Calculated properties

Within rVV10, WMoTe4 [P21/m] is found to have a cell length a of 6.388 angstrom, a unit cell dimension b of 3.557 angstrom and a c-axis lattice parameter of 14.24 angstrom.